DFT results

TlMnSbSe3 in #11
functional: r²SCAN+rVV10
mean Bader charge on thallium atoms: 0.58 e
mean Bader charge on manganese atoms: 1.03 e
mean Bader charge on antimony atoms: 1.03 e
mean Bader charge on selenium atoms: -0.88 e